Computed values

crystal & case & method & remark & result \\
\hline
bare Cu(100) substrate & ordered monolayer of the carboxylic acid C19H38O2 (R-COOH → RCOO* + ½ H2, R = octadecyl), 5.26 molecules per nm², 2 per cell & optB88-vdW on rev-vdW-DF2 geometries & this kind of calculation missed its lab check; such changes were mostly too negative; noisy by about 0.05 eV & change in work function after coating (Δφ) -0.77 eV \\
bare W(110) & ordered monolayer of the alcohol C12H26O (R-OH → RO* + ½ H2, R = dodecyl), 4.72 molecules per nm², 1 per cell & BEEF-vdW on rev-vdW-DF2 geometries & this kind of calculation missed its lab check; such changes were mostly too negative & change in work function after coating (Δφ) -2.32 eV \\
bare Mo(110) substrate & ordered monolayer of the phosphonic acid C6H7O3P (R-PO(OH)2 → RPO3* + H2, R = phenyl), 4.77 molecules per nm², 2 per cell & optB88-vdW on rev-vdW-DF2 geometries & this kind of calculation missed its lab check; such changes were mostly too negative; noisy by about 0.05 eV & change in work function after coating (Δφ) -2.09 eV \\
adsorbate-free α-Al$_2$O$_3$(0001) & ordered monolayer of the sulfonic acid C8H18O3S (R-SO3H → RSO3* + H*, R = octyl, H* on a surface anion), 3.41 molecules per nm², 2 per cell & r2SCAN+rVV10 on rev-vdW-DF2 geometries & this kind of calculation missed its lab check; such changes were mostly too negative & coating-induced work function change Δφ from the vacuum level shift under flat-band conditions 0.04 eV \\
pristine m-HfO$_2$(001) & ordered monolayer of the thiol C4H10S (R-SH → RS* + H*, R = butyl, H* on a surface anion), 2.53 molecules per nm², 2 per cell & optB88-vdW on rev-vdW-DF2 geometries & this kind of calculation missed its lab check; such changes were mostly too negative & coating-induced work function change Δφ from the vacuum level shift under flat-band conditions -1.03 eV \\